r²SCAN predicts that tetragonal AlGe2Pt7 (I4/mmm) has a lattice constant a of 3.983 Å and a lattice constant c of 19.97 Å.

r2SCAN+rVV10 predicts that Mg substituting for Bi in GeBi2Te4 (R-3m) (1 in 8) has a lattice constant a of 4.300 Å, a lattice constant c of 41.54 Å, a mean distance from the doped site to its 6 nearest neighbours of 3.016 Å and a change in volume per atom of -2.601 %.